Computed values

[r²SCAN] CaC2 [I4/mmm], (110) surface: VBM depth below vacuum = 5.17 eV